Calculated properties

We ran hybrid DFT (HSE06) on Sb-site Pb (4-fold site) in barium palladium zinc antimonide BaPdZnSb$_2$ [Cmme] (1 in every 12 substituted) and found that its density of states within about 0.4 eV of the Fermi level is 0.219 states/eV per atom.

We ran MVS on Zn-site Ga (site 3 of 3) in Zn-In compound Zn$_{12}$In [I4/mmm] (4.17% Ga-doped) and found that its density of states within about 0.4 eV of the Fermi level is 0.288 states/eV per atom.

We ran r2SCAN+D3(BJ)-ATM on the silver copper tin sulfide Ag$_2$CuSnS$_4$ [I-4] and found that its density of states within about 0.4 eV of the Fermi level is 0.560 states/eV per atom.

When TaNbCN [P6$_3$mc] is calculated with HSEsol, the density of states within about 0.4 eV of the Fermi level is 0.255 states/eV per atom.

When Ir-site Co in Y-Ir-In compound Y$_4$IrIn [F-43m] (1 in every 4 substituted) is calculated with DFT (PBEsol), the density of states within about 0.4 eV of the Fermi level is 0.852 states/eV per atom.

We ran DFT (r2SCAN) on a neutral Ni-on-P antisite defect in manganese nickel phosphide MnNi$_5$P [P4/mmm] (simulation box of 28 atoms) and found that its density of states within about 0.4 eV of the Fermi level is 0.748 states/eV per atom, its spin polarisation near the Fermi level is -23.43 %, its net spin moment of the cell is 21.42 μB and its largest spin moment on one atom is 3.703 μB.

When Hf-site Sb in hafnium zinc nitride Hf$_3$Zn$_3$N [Fd-3m] (1 in every 12 substituted) is calculated with rev-vdW-DF2, the density of states within about 0.4 eV of the Fermi level is 0.506 states/eV per atom.

We ran OFR2 on NbIr [P4/mmm] and found that its density of states within about 0.4 eV of the Fermi level is 0.831 states/eV per atom.

When the niobium vanadium molybdenum silicide Nb$_5$VMo$_6$Si$_4$ [C2] is calculated with hybrid DFT (HSE06), the density of states within about 0.4 eV of the Fermi level is 0.308 states/eV per atom and the energy of mixing from V3Mo3Si2 and Nb3Mo3Si2 in the R32 structure is 11.83 meV/atom.

When Ti3GaN [R-3m] is calculated with DFT (PBEsol), the density of states within about 0.4 eV of the Fermi level is 1.049 states/eV per atom.

When Cd substituting for Ga in Nb6CrGa2 [P31m] (1 in 6) is calculated with HISS, the density of states within about 0.4 eV of the Fermi level is 0.679 states/eV per atom.

When Ti4Cu5Ag [Cmmm] is calculated with hybrid DFT (HSE06), the density of states within about 0.4 eV of the Fermi level is 0.427 states/eV per atom, the spin polarisation near the Fermi level is -9.32 % and the largest spin moment on one atom is 0.683 μB.